First-principles data

Ba2SeH2 (I4/mmm), +1% biaxial strain in the (100) plane, other dimensions held by TASK -> calculated band gap 3.46 eV
tetragonal Ga2 La1 Ti2 (I4/mmm, No. 139), using the LaSc2Ga2 cell parameters by LAK -> calculated band gap 0.00 eV